First-principles data

rhombohedral Mg3Pt2In2 (space group #166), cell parameters taken from Mg3Ni2In2 by r²SCAN → c33 186.6 GPa, c44 33.87 GPa, Poisson's ratio (Hill) 0.376, longitudinal wave velocity of the polycrystalline aggregate 4.491 km s⁻¹, transverse sound velocity vt of the polycrystalline aggregate 2.002 km s⁻¹, ΘD (elastic) 258.6 K
rhombohedral potassium hexafluorobromate (space group #166) by PBEsol → c33 35.84 GPa, c44 6.49 GPa, Poisson's ratio (Hill) 0.326, longitudinal wave velocity of the polycrystalline aggregate 2.900 km s⁻¹, transverse sound velocity vt of the polycrystalline aggregate 1.474 km s⁻¹, ΘD (elastic) 197.6 K
Ca3N2 (space group P63/mmc) by PBEsol → c33 105.9 GPa, c44 41.30 GPa, Poisson's ratio (Hill) 0.310, longitudinal wave velocity of the polycrystalline aggregate 6.560 km s⁻¹, transverse sound velocity vt of the polycrystalline aggregate 3.443 km s⁻¹, ΘD (elastic) 432.2 K
hexagonal Nb3Ni2 (space group #194), cell parameters taken from Nb3Pt2 by PBEsol → c33 121.9 GPa, c44 42.67 GPa, Poisson's ratio (Hill) 0.354, longitudinal wave velocity of the polycrystalline aggregate 4.151 km s⁻¹, transverse sound velocity vt of the polycrystalline aggregate 1.973 km s⁻¹, ΘD (elastic) 247.9 K
Sr2AuP (space group R3m) by PBEsol → c33 52.44 GPa, c44 17.80 GPa, Poisson's ratio (Hill) 0.291, longitudinal wave velocity of the polycrystalline aggregate 3.213 km s⁻¹, transverse sound velocity vt of the polycrystalline aggregate 1.745 km s⁻¹, ΘD (elastic) 185.6 K
rhombohedral COSe (space group #160) by rVV10 → c33 42.81 GPa, c44 3.07 GPa, Poisson's ratio (Hill) 0.273
trigonal Ni2AuCuSn4 (space group #164) by r²SCAN → c33 177.8 GPa, c44 62.10 GPa, Poisson's ratio (Hill) 0.322, longitudinal wave velocity of the polycrystalline aggregate 4.198 km s⁻¹, transverse sound velocity vt of the polycrystalline aggregate 2.153 km s⁻¹, ΘD (elastic) 270.9 K
tetragonal Sc2Rh4Cu2B (space group #139) by PBEsol → c33 263.4 GPa, c44 63.31 GPa, Poisson's ratio (Hill) 0.332, longitudinal wave velocity of the polycrystalline aggregate 5.710 km s⁻¹, transverse sound velocity vt of the polycrystalline aggregate 2.864 km s⁻¹, ΘD (elastic) 403.0 K
trigonal CdMg5Se6 (space group #156) by r²SCAN → c33 84.77 GPa, c44 15.09 GPa, Poisson's ratio (Hill) 0.346, longitudinal wave velocity of the polycrystalline aggregate 4.479 km s⁻¹, transverse sound velocity vt of the polycrystalline aggregate 2.175 km s⁻¹, ΘD (elastic) 243.7 K
tetragonal NbRu5RhAl5 (space group #119) by PBEsol → c33 382.2 GPa, c44 114.9 GPa, Poisson's ratio (Hill) 0.280, longitudinal wave velocity of the polycrystalline aggregate 6.699 km s⁻¹, transverse sound velocity vt of the polycrystalline aggregate 3.705 km s⁻¹, ΘD (elastic) 515.5 K
tetragonal Sc2Rh4CdAl (space group #123), cell parameters taken from Sc2Rh4TlAl by r²SCAN → c33 236.1 GPa, c44 78.25 GPa, Poisson's ratio (Hill) 0.295, longitudinal wave velocity of the polycrystalline aggregate 5.455 km s⁻¹, transverse sound velocity vt of the polycrystalline aggregate 2.939 km s⁻¹, ΘD (elastic) 389.5 K
hexagonal chromium diphosphide (space group #187) by r²SCAN → c33 495.1 GPa, c44 103.3 GPa, Poisson's ratio (Hill) 0.266, longitudinal wave velocity of the polycrystalline aggregate 7.632 km s⁻¹, transverse sound velocity vt of the polycrystalline aggregate 4.307 km s⁻¹, ΘD (elastic) 586.6 K
trigonal Ti2Ni4ZnAl (space group #164), cell parameters taken from Hf2Ni4ZnAl by r²SCAN → c33 169.8 GPa, c44 30.60 GPa, Poisson's ratio (Hill) 0.347, longitudinal wave velocity of the polycrystalline aggregate 5.178 km s⁻¹, transverse sound velocity vt of the polycrystalline aggregate 2.508 km s⁻¹, ΘD (elastic) 347.2 K
Sr2MgSe3 (space group P-3m1), on the lattice of Sr2MgS3 by HSE06 → c33 122.5 GPa, c44 56.75 GPa, Poisson's ratio (Hill) 0.297, longitudinal wave velocity of the polycrystalline aggregate 5.143 km s⁻¹, transverse sound velocity vt of the polycrystalline aggregate 2.764 km s⁻¹, ΘD (elastic) 319.0 K
tetragonal IrPtAg2Al4 (space group #99) by PBEsol → c33 150.8 GPa, c44 42.36 GPa, Poisson's ratio (Hill) 0.365, longitudinal wave velocity of the polycrystalline aggregate 4.476 km s⁻¹, transverse sound velocity vt of the polycrystalline aggregate 2.064 km s⁻¹, ΘD (elastic) 281.0 K
rhombohedral potassium niobium oxide by r²SCAN → c33 231.7 GPa, c44 33.39 GPa, Poisson's ratio (Hill) 0.341, longitudinal wave velocity of the polycrystalline aggregate 6.336 km s⁻¹, transverse sound velocity vt of the polycrystalline aggregate 3.112 km s⁻¹, ΘD (elastic) 442.4 K
rhombohedral zinc telluride (space group #160) by HSE06 → c33 93.81 GPa, c44 20.32 GPa, Poisson's ratio (Hill) 0.283, longitudinal wave velocity of the polycrystalline aggregate 3.790 km s⁻¹, transverse sound velocity vt of the polycrystalline aggregate 2.083 km s⁻¹, ΘD (elastic) 225.0 K; vs measured: ZnTe (F-43m): Poisson's ratio = 0.31, longitudinal speed of sound = 3.8 km/s (298 K), Debye temperature = 222 K
hexagonal Zr6CrSb2 (space group #189) by PBEsol → c33 166.7 GPa, c44 72.59 GPa, Poisson's ratio (Hill) 0.314, longitudinal wave velocity of the polycrystalline aggregate 5.010 km s⁻¹, transverse sound velocity vt of the polycrystalline aggregate 2.609 km s⁻¹, ΘD (elastic) 316.1 K
tetragonal TaIr3Ga2 (space group #123), external pressure of 5 GPa by PBEsol → c33 409.4 GPa, c44 135.3 GPa, Poisson's ratio (Hill) 0.315, longitudinal wave velocity of the polycrystalline aggregate 5.075 km s⁻¹, transverse sound velocity vt of the polycrystalline aggregate 2.637 km s⁻¹, ΘD (elastic) 364.0 K
tetragonal Ta5Mn4Co (space group #123) by PBEsol → c33 422.0 GPa, c44 82.05 GPa, Poisson's ratio (Hill) 0.322, longitudinal wave velocity of the polycrystalline aggregate 5.226 km s⁻¹, transverse sound velocity vt of the polycrystalline aggregate 2.681 km s⁻¹, ΘD (elastic) 371.9 K
β1-K2ThF6 by PBEsol → c33 130.7 GPa, c44 15.05 GPa, Poisson's ratio (Hill) 0.311, longitudinal wave velocity of the polycrystalline aggregate 3.842 km s⁻¹, transverse sound velocity vt of the polycrystalline aggregate 2.010 km s⁻¹, ΘD (elastic) 267.3 K
trigonal Pb4Mg2Se5Te (space group #164), cell parameters taken from Pb4Cd2Se5Te by PBEsol → c33 79.97 GPa, c44 38.67 GPa, Poisson's ratio (Hill) 0.267, longitudinal wave velocity of the polycrystalline aggregate 3.511 km s⁻¹, transverse sound velocity vt of the polycrystalline aggregate 1.979 km s⁻¹, ΘD (elastic) 218.4 K
rhombohedral NaAg2InCl6 (space group #146) by r²SCAN → c33 39.08 GPa, c44 10.28 GPa, Poisson's ratio (Hill) 0.374, longitudinal wave velocity of the polycrystalline aggregate 3.471 km s⁻¹, transverse sound velocity vt of the polycrystalline aggregate 1.556 km s⁻¹, ΘD (elastic) 180.6 K
tetragonal Y2Sb (space group #129) by vdW-DF-cx → c33 151.4 GPa, c44 32.78 GPa, Poisson's ratio (Hill) 0.259, longitudinal wave velocity of the polycrystalline aggregate 4.418 km s⁻¹, transverse sound velocity vt of the polycrystalline aggregate 2.520 km s⁻¹, ΘD (elastic) 276.2 K
rhombohedral Pd3AuSn6 (space group #166) by PBEsol → c33 160.5 GPa, c44 29.97 GPa, Poisson's ratio (Hill) 0.368, longitudinal wave velocity of the polycrystalline aggregate 3.782 km s⁻¹, transverse sound velocity vt of the polycrystalline aggregate 1.729 km s⁻¹, ΘD (elastic) 207.6 K
tetragonal Ba2Zr2N5 (space group #123), cell parameters taken from Ba2Zr2O5 by PBEsol → c33 151.1 GPa, c44 58.87 GPa, Poisson's ratio (Hill) 0.360, longitudinal wave velocity of the polycrystalline aggregate 5.703 km s⁻¹, transverse sound velocity vt of the polycrystalline aggregate 2.670 km s⁻¹, ΘD (elastic) 356.0 K
Ca4Ag4Bi3Sb (space group I4mm) by r²SCAN → c33 75.71 GPa, c44 22.94 GPa, Poisson's ratio (Hill) 0.293, longitudinal wave velocity of the polycrystalline aggregate 3.338 km s⁻¹, transverse sound velocity vt of the polycrystalline aggregate 1.805 km s⁻¹, ΘD (elastic) 201.0 K
BaPtTeO6 (space group P312) by r²SCAN → c33 120.4 GPa, c44 36.91 GPa, Poisson's ratio (Hill) 0.327, longitudinal wave velocity of the polycrystalline aggregate 4.871 km s⁻¹, transverse sound velocity vt of the polycrystalline aggregate 2.468 km s⁻¹, ΘD (elastic) 330.4 K
tetragonal Pd4Ag2ZnCd (space group #123) by r²SCAN → c33 146.5 GPa, c44 74.26 GPa, Poisson's ratio (Hill) 0.385, longitudinal wave velocity of the polycrystalline aggregate 4.121 km s⁻¹, transverse sound velocity vt of the polycrystalline aggregate 1.780 km s⁻¹, ΘD (elastic) 238.7 K
tetragonal ScPt6Ga (space group #123) by r²SCAN → c33 311.0 GPa, c44 100.8 GPa, Poisson's ratio (Hill) 0.340, longitudinal wave velocity of the polycrystalline aggregate 4.410 km s⁻¹, transverse sound velocity vt of the polycrystalline aggregate 2.172 km s⁻¹, ΘD (elastic) 292.1 K
tetragonal CuTi4Al5 (space group #123) by HSE06 → c33 182.0 GPa, c44 121.0 GPa, Poisson's ratio (Hill) 0.221, longitudinal wave velocity of the polycrystalline aggregate 7.475 km s⁻¹, transverse sound velocity vt of the polycrystalline aggregate 4.476 km s⁻¹, ΘD (elastic) 591.7 K
trigonal Nb2Ti3Cu4 (space group #164), cell parameters taken from Nb2Ti3Mo4 by r²SCAN → c33 154.9 GPa, c44 16.25 GPa, Poisson's ratio (Hill) 0.442, longitudinal wave velocity of the polycrystalline aggregate 4.220 km s⁻¹, transverse sound velocity vt of the polycrystalline aggregate 1.357 km s⁻¹, ΘD (elastic) 181.2 K